{"formula": "Ti₂MnB₂", "sg": "P4/mbm, tetragonal", "xc": "DFT (r2SCAN)", "volume [Å3/atom]": 10.3}
{"formula": "Sc₃SiSe₂", "sg": "P3̄m1, trigonal", "xc": "r2SCAN+rVV10", "volume [Å3/atom]": 20.4}
{"formula": "LuAuO₂", "sg": "P6₃/mmc, hexagonal", "xc": "DFT (r2SCAN)", "volume [Å3/atom]": 15.6}
{"formula": "Zr₃GaC", "sg": "Cmcm, orthorhombic", "xc": "DFT (r2SCAN)", "volume [Å3/atom]": 17.8}
{"formula": "In₂V₂O₇", "sg": "Fd3̄m, cubic", "xc": "DFT (r2SCAN)", "volume [Å3/atom]": 10.8}
{"formula": "NaCaIn4", "sg": "P-6m2", "xc": "DFT (r2SCAN)", "volume [Å3/atom]": 26.7}
{"formula": "Na3VO4", "sg": "Pmn21", "xc": "DFT (r2SCAN)", "volume [Å3/atom]": 14.7}
{"formula": "Os₃Sn₇", "sg": "Im3̄m, cubic", "xc": "DFT (r2SCAN)", "volume [Å3/atom]": 21.0}
{"formula": "MgCdZn₂Te₄", "sg": "I4̄2m, tetragonal", "xc": "r2SCAN+rVV10", "volume [Å3/atom]": 31.0}
{"formula": "Mo₃N₂", "sg": "C2/m, monoclinic", "xc": "rev-vdW-DF2", "volume [Å3/atom]": 11.2}
{"formula": "In₂Ta₃S₆", "sg": "R32, rhombohedral", "xc": "DFT (r2SCAN)", "volume [Å3/atom]": 22.4}
{"formula": "Sc₄ZrN₅", "sg": "Immm, orthorhombic", "xc": "DFT (r2SCAN)", "volume [Å3/atom]": 11.5}
{"formula": "CuIn₂AsS₂", "sg": "Cm, monoclinic", "xc": "r2SCAN+rVV10", "volume [Å3/atom]": 23.3}
{"formula": "Ti₂Ni₃Si", "sg": "P6₃/mmc, hexagonal", "xc": "DFT (r2SCAN)", "volume [Å3/atom]": 12.4}
{"formula": "Ca₃SnF₂", "sg": "Cmcm, orthorhombic", "xc": "DFT (r2SCAN)", "volume [Å3/atom]": 22.9}
{"formula": "HfZrO₄ (HZO)", "sg": "P4̄m2, tetragonal", "xc": "DFT (r2SCAN)", "volume [Å3/atom]": 11.2}